Computed values

crystal; case; method; remark; result
a-InGaZnO₄ (cooling rate 3 K/ps); "H atom (neighbours In at 1.81 Å (which has 5 O), Zn at 1.81 Å (4 O); nearest O at 2.63 and 2.86 Å) at an O vacancy holding one H (charge 0; as H on metal; the missing O was bonded to 1 In, 1 Ga and 1 Zn; nearest metals Zn at 1.7 Å, In at 2.0 Å, Ga at 2.4 Å, Ga at 3.4 Å and Ga at 3.6 Å)"; LAK on r2SCAN geometries; "not checked against measurements; a learned potential made the glass; this form is never the stable one in HSE06"; "isotropic ¹H hyperfine coupling 5.9 MHz; principal ¹H hyperfine value (smallest in size) 4.8 MHz; principal ¹H hyperfine value (middle in size) 5.3 MHz; principal ¹H hyperfine value (largest in size) 7.5 MHz"
glassy Ga₂O₃; "H atom (neighbours Ga at 1.79 Å (which has 4 O); nearest O at 1.94 and 2.21 Å) at interstitial H (charge 0; as H on metal; nearest metals Ga at 1.8 Å, Ga at 2.5 Å, Ga at 2.5 Å, Ga at 2.8 Å and Ga at 3.0 Å)"; LAK on r2SCAN geometries; "a learned potential made the glass; this form is never the stable one in HSE06"; "isotropic ¹H hyperfine coupling 952 MHz; principal ¹H hyperfine value (smallest in size) 942 MHz; principal ¹H hyperfine value (middle in size) 952 MHz; principal ¹H hyperfine value (largest in size) 962 MHz"
amorphous In-Zn oxide (In:Zn = 1:5); "H atom (neighbours Zn at 1.71 Å (which has 3 O), Zn at 1.72 Å (4 O); nearest O at 2.35 and 2.70 Å) at an O vacancy holding two H (charge +1; as two H on metals; the missing O was bonded to 4 Zn; nearest metals Zn at 1.8 Å, Zn at 1.9 Å, Zn at 2.3 Å, Zn at 2.4 Å and Zn at 3.1 Å)"; HSE06 on r2SCAN geometries; "a learned potential made the glass; the structure isn't a minimum in HSE06; this form is never the stable one in HSE06"; "isotropic ¹H hyperfine coupling 625 MHz; principal ¹H hyperfine value (smallest in size) 623 MHz; principal ¹H hyperfine value (middle in size) 624 MHz; principal ¹H hyperfine value (largest in size) 627 MHz"
amorphous In-Ga-Zn oxide (In:Ga:Zn = 1:1:2); "H atom (neighbours Zn at 1.73 Å (which has 3 O), Zn at 1.96 Å (4 O); nearest O at 2.28 and 2.52 Å) at interstitial H (charge 0; as H on metal; nearest metals Zn at 1.7 Å, Zn at 2.0 Å, Ga at 2.6 Å, Ga at 3.3 Å and In at 3.3 Å)"; HSE06 on r2SCAN geometries; "a learned potential made the glass; the structure isn't a minimum in HSE06; this form is never the stable one in HSE06"; "isotropic ¹H hyperfine coupling 811 MHz; principal ¹H hyperfine value (smallest in size) 809 MHz; principal ¹H hyperfine value (middle in size) 810 MHz; principal ¹H hyperfine value (largest in size) 814 MHz"
Ga-Zn-O in the amorphous phase (Ga:Zn at. ratio 1:5); "H atom (neighbours Zn at 1.71 Å (which has 3 O), Zn at 1.72 Å (3 O); nearest O at 2.60 and 2.62 Å) at an O vacancy holding one H (charge 0; as H on metal; the missing O was bonded to 1 Ga and 3 Zn; nearest metals Ga at 1.7 Å, Zn at 2.0 Å, Zn at 2.0 Å, Zn at 2.2 Å and Zn at 3.1 Å)"; r2SCAN meta-GGA; "not checked against measurements; a learned potential made the glass; this form is never the stable one in HSE06"; "isotropic ¹H hyperfine coupling 87.5 MHz; principal ¹H hyperfine value (smallest in size) 84.2 MHz; principal ¹H hyperfine value (middle in size) 84.4 MHz; principal ¹H hyperfine value (largest in size) 93.7 MHz"
amorphous Ga-Zn oxide (Ga:Zn = 5:1); "H atom (neighbours Ga at 2.04 Å (which has 4 O), Ga at 2.14 Å (4 O); nearest O at 2.00 and 2.09 Å) with the most spin in its sphere at interstitial H (charge 0; as H on metal; nearest metals Ga at 2.0 Å, Ga at 2.1 Å, Ga at 2.3 Å, Ga at 2.5 Å and Ga at 3.0 Å)"; r2SCAN meta-GGA; "a learned potential made the glass; this form is never the stable one in HSE06"; "isotropic ¹H hyperfine coupling 1120 MHz; principal ¹H hyperfine value (smallest in size) 1113 MHz; principal ¹H hyperfine value (middle in size) 1120 MHz; principal ¹H hyperfine value (largest in size) 1128 MHz"
amorphous Ga-Zn oxide (Ga:Zn = 2:1); "H that isn't a hydroxyl's at an O vacancy holding one H (charge 0; with one electron trapped on metals)"; LAK on r2SCAN geometries; "not checked against measurements; a learned potential made the glass; such forms are almost never the stable ones; some sites may ionize in a larger cell"; "isotropic ¹H hyperfine coupling (mean over 14 sites) 48 MHz; isotropic ¹H hyperfine coupling (lowest of 14 sites) 1 MHz; isotropic ¹H hyperfine coupling (highest of 14 sites) 135 MHz; scatter (1σ) of the isotropic ¹H hyperfine coupling (over 14 sites) 49 MHz; isotropic ¹H hyperfine coupling (mean over the 6 sites where it's bonded to 2 Ga) 75 MHz; isotropic ¹H hyperfine coupling (mean over the 7 sites where it's bonded to 1 Ga and 1 Zn) 25 MHz"